[r²SCAN+rVV10] F3N2Pd in C2/m, No. 12: B/G ratio = 2.11, compressional wave velocity = 3.21 km s⁻¹, transverse elastic wave velocity v_t = 1.73 km s⁻¹, v_m = 1.93 km s⁻¹, T_Debye = 236 K, minimum phonon thermal conductivity = 0.63 W/(m K)
[r²SCAN] Bi3Pd12Zn in P4/mmm, No. 123 (remark: metallic, and in good metals electrons carry most of the heat): B/G ratio = 3.31, compressional wave velocity = 4.09 km s⁻¹, transverse elastic wave velocity v_t = 1.90 km s⁻¹, v_m = 2.14 km s⁻¹, T_Debye = 250 K, minimum phonon thermal conductivity = 0.68 W/(m K)
[r²SCAN+rVV10] CdHgMg2Se4 in I-42m, No. 121: B/G ratio = 3.44, compressional wave velocity = 3.74 km s⁻¹, transverse elastic wave velocity v_t = 1.71 km s⁻¹, v_m = 1.93 km s⁻¹, T_Debye = 191 K, minimum phonon thermal conductivity = 0.44 W/(m K)
[r²SCAN] SrLa8Ir5 in C2/m (remark: metallic, and in good metals electrons carry most of the heat): B/G ratio = 2.62, compressional wave velocity = 2.81 km s⁻¹, transverse elastic wave velocity v_t = 1.41 km s⁻¹, v_m = 1.58 km s⁻¹, T_Debye = 146 K, minimum phonon thermal conductivity = 0.30 W/(m K)